{"formula": "rhombohedral HfTaP3O12", "sg": "R3c, #161", "xc": "r2SCAN meta-GGA", "E_f [eV per atom]": -2.87}
{"formula": "tetragonal Ag5MgY2", "sg": "I4/mmm, #139", "xc": "r2SCAN meta-GGA", "E_f [eV per atom]": -0.20}
{"formula": "orthorhombic Ga4IrY", "sg": "Pmma, #51", "case": "Ir-193 Mossbauer data", "xc": "r2SCAN meta-GGA", "δ(Ir) relative to metallic Ir [mm/s]": 0.13}
{"formula": "tetragonal Pt6NiFe", "sg": "P4/mmm, #123", "xc": "r2SCAN meta-GGA", "⟨q_Bader⟩(Fe) [e]": 1.05, "⟨q_Bader⟩(Ni) [e]": 0.52, "⟨q_Bader⟩(Pt) [e]": -0.26}